Benchmark for rock-salt RaS

Density
- calculated, r2SCAN: 5.9 g/cm³
- calculated, r2SCAN+rVV10: 6 g/cm³
- calculated, PBE: 5.89 g/cm³
- expt.: 6.03 g/cm³

Lattice constant a
- calculated, r2SCAN: 6.622 Å
- expt.: 6.575 Å